formula & space group & case & functional & Mössbauer quadrupole splitting of gold [mm/s] & V$_{zz}$ at the Au nucleus [×10²¹ V/m²] & EFG asymmetry parameter η at the Au site \\
\hline
BaAu2GeSe4 & I222 & 197Au Mössbauer spectrum & r²SCAN+rVV10 & -4.17 & -39.3 & 0.08 \\